C4H12O14P2Zn (space group P-1) was studied in r2SCAN+rVV10, where its 3d-projected electron count per Zn site in the occupied bands equals 10, its centre of gravity of the occupied Zn 3d states with respect to the top of the valence band equals -3.08 eV, its 1s-projected electron count per H site in the occupied bands equals 0.5, its centre of gravity of the occupied H 1s states with respect to the top of the valence band equals -6.14 eV, its 2p-projected electron count per C site in the occupied bands equals 2.2 and its centre of gravity of the occupied C 2p states with respect to the top of the valence band equals -5.59 eV.
Within DFT (r2SCAN), Y3Pd4Sn4 (space group Immm) is found to have a 4d-projected electron count per Y site in the occupied bands of 2.0, an occupied Y 4d band center relative to the Fermi level of -2.22 eV, a 4d-projected electron count per Pd site in the occupied bands of 9.3, an occupied Pd 4d band center relative to the Fermi level of -3.20 eV, a 5s-projected electron count per Sn site in the occupied bands of 1.3 and an occupied Sn 5s band center relative to the Fermi level of -7.78 eV.
Within r2SCAN+U+rVV10, NiMn2O6 (space group C2/m) is found to have a 3d-projected electron count per Ni site in the occupied bands of 8.0, a centre of gravity of the occupied Ni 3d states with respect to the top of the valence band of -3.71 eV, a 3d-projected electron count per Mn site in the occupied bands of 4.8, a centre of gravity of the occupied Mn 3d states with respect to the top of the valence band of -3.80 eV, a 2p-projected electron count per O site in the occupied bands of 4.8 and a centre of gravity of the occupied O 2p states with respect to the top of the valence band of -2.92 eV.
Within r2SCAN+rVV10, HgAlICl4 (space group C2/m) is found to have a 5d-projected electron count per Hg site in the occupied bands of 10, a centre of gravity of the occupied Hg 5d states with respect to the top of the valence band of -5.75 eV, a 3p-projected electron count per Al site in the occupied bands of 1.4, a 5p-projected electron count per I site in the occupied bands of 5.3, a centre of gravity of the occupied I 5p states with respect to the top of the valence band of -0.92 eV and a 3p-projected electron count per Cl site in the occupied bands of 5.5.